Simulation summary

Calculations on Ru2GeSi (P21) (temperature: 300) with r2SCAN yield a largest eigenvalue of κ_lat (r2SCAN, phonon BTE, T = 300 K) of 11.17 W m-1 K-1, an average LTC at 300 K excluding isotope scattering, from r2SCAN Boltzmann transport calculations of 11.31 W m-1 K-1, a four-phonon contribution to the total scattering rate of heat-carrying phonons at 300 K (BTE, r2SCAN) of 3.0 %, a Λ_50 at 300 K (phonon BTE, r2SCAN) of 54.5 nm, a κ_L along a at 300 K (BTE, r2SCAN) of 10.91 W m-1 K-1 and a b-axis κ_l at T = 300 K obtained by solving the BTE with the r²SCAN functional of 11.06 W m-1 K-1.